Computed values

Calculations on AuCuSn2 (Pnnm) with GGA-PBE yield an E_f of -0.1 eV per atom. With PW91, we obtain for PbSiGe18 (Pm) (remark: doubtful: it includes the strain energy of another functional's geometry) an E_f of 0.1 eV per atom. With r²SCAN, we obtain for NiCoSi2 (P21) an E_f of -0.4 eV per atom. Calculations on W2NbS5Se (Cm) with PBE+D3(BJ) yield an E_f of -1.0 eV per atom. With GGA-PBEsol, we obtain for InGaS3 (R3c) an E_f of -0.6 eV per atom. With SevenNet-l3i5 (machine-learned potential), we obtain for SnGeSi2O8 (C2) an E_f of -2.1 eV per atom. With GGA-PBEsol, we obtain for AgCo (P-6m2) an E_f of 0.5 eV per atom. With revPBE, we obtain for In4Sb3As (P-43m) an E_f of -0.2 eV per atom. With GGA-PBEsol, we obtain for PtRuRe2Si2 (Pmn21) an E_f of -0.3 eV per atom. With PW91, we obtain for CuRu2Ti (P4/mmm) (remark: doubtful: it includes the strain energy of another functional's geometry) an E_f of -0.1 eV per atom. With MS2, we obtain for CdZnMg5Se7 (Imm2) (remark: doubtful: it includes the strain energy of another functional's geometry) an E_f of -1.1 eV per atom. Calculations on Pb2SnCs3I9 (P-3m1) with GGA-PBEsol yield an E_f of -1.2 eV per atom. In the lab, TaSi2 (P6222) shows a formation enthalpy of -115.9 kJ/mol (298 K). Calculations on hexagonal TaSi2 with GGA-PBEsol (remark: doubtful: it includes the strain energy of another functional's geometry) yield an E_f of -0.6 eV per atom. Calculations on HgCd2Cl6 (C2/m) with DFT-LDA yield an E_f of -1.1 eV per atom. In experiments on TiO2 (phase not stated), the formation enthalpy is -3.261 eV/atom (298 K). With DFT-LDA, we obtain for TiO2 (Pnma) (remark: doubtful: it includes the strain energy of another functional's geometry) an E_f of -3.3 eV per atom. Calculations on FeCoB2 (Pmn21) with GGA-PBE yield an E_f of -0.4 eV per atom.